Calculated properties

LAK on r²SCAN geometries gives an In atom (bonded to 6 O; 2.42 Å from the defect) at interstitial H (charge +1; as a hydroxyl; nearest metals Zn at 2.2 Å, Ga at 2.3 Å, In at 2.4 Å, In at 2.6 Å and Zn at 2.7 Å) in amorphous InGaZnO₄ (remark: such values missed their lab check, which had only other elements; a learned potential made the glass) a quadrupole coupling C_Q of ¹¹⁵In of 152 MHz.
r²SCAN+rVV10 gives the band of the Si-O stretch of OH bonded to Si (mixed with the motion of the slab's own bonds; one mode per cell) at the reacting site after the step Mo(CO)6 → Mo(CO)5* + CO on Q³ α-cristobalite SiO₂(101) surface (4.9 SiOH nm⁻²) (supercell cross-section 1.6 nm²) (remark: the product may have lower forms) a mean length of the stretching bonds of 1.618 Å, a Cartesian force constant between the bond's two atoms (along the bond) of 28.3 eV/Å² and a share of the named motion in the band of 65 %.
DFT (r2SCAN) predicts that substitutional Ti on the Al site at the metastable variant of the Σ5 (310)[001] symmetric tilt grain boundary in θ-CuAl₂ (area per solute atom of 0.91 nm²) (remark: not checked against measurements) has a Rice-Wang change in the work of separation per solute atom (negative if embrittling) (solute at its most stable site on either fracture surface) of 0.72 eV, a change in the work of separation per area (solute at its most stable site on either fracture surface) of 0.13 J/m² and a free-surface segregation energy from a substitutional site in bulk CuAl2 (negative if bound) (solute at its most stable site on either fracture surface) of -0.07 eV.
ωB97X-D3(BJ) gives the transition state of the gas-phase ligand exchange IrF6 + Al(C2H5)3 → Ir(C2H5)F5 + Al(C2H5)2F (quartet path, step 2 of 2) a Ir-F distance (bond that the reaction breaks) of 2.32 Å, a Ir-F Mayer bond order (bond that the reaction breaks) of 0.20, a Al-C distance (bond that the reaction breaks) of 4.28 Å, a Al-C Mayer bond order (bond that the reaction breaks) of 0.00, a Ir-C distance (bond that the reaction forms) of 2.92 Å and a Ir-C Mayer bond order (bond that the reaction forms) of 0.36.
ωB97M(2)//PBE0-D3(BJ) gives the gas-phase reaction [GeCl2]2 → 2 GeCl2 (remark: not checked against measurements) a dissociation enthalpy at 298 K of 69.1 kJ/mol.
hybrid DFT (HSE06) gives Al on In's site with added H near the interface of amorphous HfO2 on amorphous In3GaZn2O8 (6.9 Å into the amorphous In3GaZn2O8 from interface 1) (remark: one site in one model; includes a wider rearrangement of the stack; not checked against measurements) a binding energy (positive if bound) relative to a free H atom (Fermi level at the VBM of amorphous In3GaZn2O8) of 5.59 eV, a binding energy (positive if bound) relative to a free H atom (Fermi level at mid-gap of amorphous In3GaZn2O8) of 4.45 eV and a binding energy (positive if bound) relative to a free H atom (Fermi level at the CBM of amorphous In3GaZn2O8) of 3.32 eV.
RPBE//rev-vdW-DF2 predicts that NH3 adsorbed on Si-terminated MnP-type RhSi(011) (axes b < a < c) (remark: the same calculation in rev-vdW-DF2 missed its lab check on binding energies) has a harmonic free energy of adsorption at 10 Pa (200 °C) of 0.42 eV, a harmonic free energy of adsorption at 10 Pa (300 °C) of 0.64 eV and a harmonic free energy of adsorption at 10 Pa (400 °C) of 0.86 eV.
r²SCAN+rVV10 predicts that Gd-doped, O-deficient tetragonal ZrO₂ (P42/nmc) with Gd on 6.25% of cation sites and compensating vacancies on 1.56% of O sites (in-plane cell vectors of the polar phase's (111) plane scaled by -1% biaxial strain, own orientation of lowest energy, one special quasi-random Zr₃₀Gd₂O₆₃ cell) has a volume per cation site of 33.67 Å³ and a mean in-plane stress (positive if tensile) of -1.5 GPa.